Computed values

When perovskite-phase BaZrO$_3$ with 1 gallium substituted for zirconium and 1 hydrogen interstitial for every 8 formula units (lowest arrangement found, stress-free, space group P1, pseudocubic axes a ≤ b ≤ c) is calculated with GGA-PBEsol (remark: the same calculation in PBEsol on the r2SCAN+rVV10 structure missed its lab check; its symmetry isn't settled), the a-axis high-frequency permittivity ε$_∞$ is 4.87, the high-frequency dielectric constant along b is 4.82 and the clamped-ion dielectric constant in the c direction is 4.90. We ran PBEsol on r2SCAN+rVV10 geometries on rutile TiO2 with 1 Ga for Ti and 1 Sb for Ti in 16 formula units (lowest arrangement found, stress-free, space group Fmm2, the ideal rutile cell's axes a ≤ b) (remark: this method missed its lab check) and found that its a-axis high-frequency permittivity ε$_∞$ is 6.85, its high-frequency dielectric constant along b is 6.85 and its clamped-ion dielectric constant in the c direction is 8.17. We ran DFT-LDA on SrHfO$_3$ in the perovskite structure with 1 In and 1 F substituting for Hf and O, respectively, per 8 f.u. (lowest arrangement found, stress-free, space group P1, pseudocubic axes a ≤ b ≤ c) (remark: the same calculation in PBEsol on the r2SCAN+rVV10 structure missed its lab check) and found that its a-axis high-frequency permittivity ε$_∞$ is 4.37, its high-frequency dielectric constant along b is 4.37 and its clamped-ion dielectric constant in the c direction is 4.28. We ran DFT-LDA on (Gd, H) co-doped anatase TiO$_2$ (1 Gd_Ti + 1 H_i in 16 f.u.) (lowest arrangement found, stress-free, space group P1, the ideal anatase cell's axes a ≤ b) (remark: the same calculation in PBEsol on the r2SCAN+rVV10 structure missed its lab check) and found that its a-axis high-frequency permittivity ε$_∞$ is 6.42, its high-frequency dielectric constant along b is 6.61 and its clamped-ion dielectric constant in the c direction is 5.98. When TiO$_2$:Mg,W (rutile, 1 Mg_Ti + 1 W_Ti in 16 f.u.) (lowest arrangement found, stress-free, space group Fmm2, the ideal rutile cell's axes a ≤ b) is calculated with PBEsol on r2SCAN+rVV10 geometries (remark: this method missed its lab check), the a-axis high-frequency permittivity ε$_∞$ is 7.05, the high-frequency dielectric constant along b is 7.05 and the clamped-ion dielectric constant in the c direction is 8.24. When perovskite (KTaO$_3$)_8 containing 4 substitutional Nb at Ta positions (one quasi-random cell, stress-free, space group Cc, pseudocubic axes a ≤ b ≤ c) is calculated with DFT-LDA (remark: the same calculation in PBEsol on the r2SCAN+rVV10 structure missed its lab check), the a-axis high-frequency permittivity ε$_∞$ is 5.75, the high-frequency dielectric constant along b is 5.76 and the clamped-ion dielectric constant in the c direction is 5.76. We ran PBEsol on r2SCAN+rVV10 geometries on perovskite CaTiO3 with 2 Er for Ti and 1 O vacancy in 8 formula units (lowest arrangement found, stress-free, space group P1, pseudocubic axes a ≤ b ≤ c) (remark: this method missed its lab check) and found that its a-axis high-frequency permittivity ε$_∞$ is 5.06, its high-frequency dielectric constant along b is 4.97 and its clamped-ion dielectric constant in the c direction is 4.78. We ran PBEsol on r2SCAN+rVV10 geometries on the 8-formula-unit perovskite CaTiO$_3$ cell containing 1 Zn in place of Ti and 1 vacant O site (lowest arrangement found, stress-free, space group P1, pseudocubic axes a ≤ b ≤ c) (remark: this method missed its lab check) and found that its a-axis high-frequency permittivity ε$_∞$ is 5.81, its high-frequency dielectric constant along b is 5.68 and its clamped-ion dielectric constant in the c direction is 5.82.